Calculated properties

DFT (r2SCAN) run on Mo2C (Pbcn), dilute N solute on C's site finished: solution enthalpy at the solid solubility limit = 0.27 eV, ΔV = -0.8 Å³ per solute atom
DFT (r2SCAN) run on L12 FeNi3 (Pm-3m), dilute Mg solute (remark: it replaces Fe) finished: solution enthalpy at the solid solubility limit = 0.19 eV, ΔV = 3.0 Å³ per solute atom
DFT (r2SCAN) run on ScHf4N5 (I4/m), dilute Al solute (remark: it replaces Hf) finished: solution enthalpy at the solid solubility limit = 1.58 eV, ΔV = -5.2 Å³ per solute atom
DFT (r2SCAN) run on Cu3Al (Pmmn), dilute Pd solute (remark: it replaces Cu) finished: solution enthalpy at the solid solubility limit = 0.35 eV, ΔV = 3.8 Å³ per solute atom